Simulation summary

formula & system & method & remark & zero-point correction to the forward barrier (with hydrogen) [eV] & zero-point correction to the forward barrier (with deuterium) [eV] & zero-point correction to the reverse barrier (with hydrogen) [eV] & zero-point correction to the reverse barrier (with deuterium) [eV] & zero-point correction to the reaction energy (with hydrogen) [eV] & zero-point correction to the reaction energy (with deuterium) [eV] \\
\hline
an O vacancy near the interface of amorphous Al2O3 on amorphous InGa3Zn2O8 & 1.7 Å into the amorphous InGa3Zn2O8 from interface 2, total charge 0, reaction: the O vacancy + H2 → 2 H on its cations & r2SCAN & one path at one site in one model; more than one step, with one saddle converged; only H's modes are counted; not checked against measurements & -0.110 & -0.078 & -0.100 & -0.071 & -0.009 & -0.007 \\
missing O atom near the interface of amorphous HfO2 with amorphous InGaZn4O7 & 1.0 Å into the amorphous HfO2 from interface 1, total charge 0, reaction: the O vacancy + H2 → 2 H on its cations & r2SCAN & one path at one site in one model; only H's modes are counted; not checked against measurements & -0.010 & -0.007 & -0.015 & -0.010 & 0.005 & 0.004 \\